GaAl3P4 [P-43m], Fe on Ga's site, an ordered alloy by DFT (r2SCAN) -> number of unpaired electrons in the 0 charge state 5, number of unpaired electrons in the -1 charge state 4, μ_Fe in the PAW sphere at defect charge state q = 0 3.61 μB, μ_Fe in the PAW sphere at defect charge state q = -1 3.25 μB
InAlP2 [P-4m2], Ni on In's site by DFT (r2SCAN) -> number of unpaired electrons in the -1 charge state 2, number of unpaired electrons in the -2 charge state 1, μ_Ni in the PAW sphere at defect charge state q = -1 1.23 μB, μ_Ni in the PAW sphere at defect charge state q = -2 0.75 μB
zinc blende AlP [F4̄3m], Bi_{P} center by DFT (r2SCAN) -> number of unpaired electrons in the +1 charge state 1, number of unpaired electrons in the 0 charge state 0.0
3R-MoS₂, Auᵢ center by r²SCAN+rVV10 (remark: a lower state may be missing; the spin is unsure) -> number of unpaired electrons in the +1 charge state 0.0, number of unpaired electrons in the 0 charge state 1, μ_Au in the PAW sphere at defect charge state q = 0 0.08 μB
GaSb-I, Br_{Sb} center by r²SCAN+rVV10 -> number of unpaired electrons in the +2 charge state 0.0, number of unpaired electrons in the +1 charge state 1, number of unpaired electrons in the 0 charge state 0.0, μ_Br in the PAW sphere at defect charge state q = +1 0.06 μB
sphalerite (ZnS), Niᵢ center by DFT (r2SCAN) (remark: a lower state may be missing) -> number of unpaired electrons in the +2 charge state 2, number of unpaired electrons in the +1 charge state 1, number of unpaired electrons in the 0 charge state 0.0, μ_Ni in the PAW sphere at defect charge state q = +2 1.31 μB, μ_Ni in the PAW sphere at defect charge state q = +1 0.78 μB
ferroelectric LiNbO₃, Cd_{Nb} center by DFT (r2SCAN) (remark: the spin is unsure) -> number of unpaired electrons in the +3 charge state 2, number of unpaired electrons in the +2 charge state 1, number of unpaired electrons in the +1 charge state 0.0, number of unpaired electrons in the -2 charge state 1, number of unpaired electrons in the -3 charge state 0.0, μ_Cd in the PAW sphere at defect charge state q = +3 0.02 μB
hafnon (HfSiO₄), Sc_{Si} center by DFT (r2SCAN) (remark: the spin is unsure) -> number of unpaired electrons in the +2 charge state 1, number of unpaired electrons in the +1 charge state 0.0, number of unpaired electrons in the -1 charge state 0.0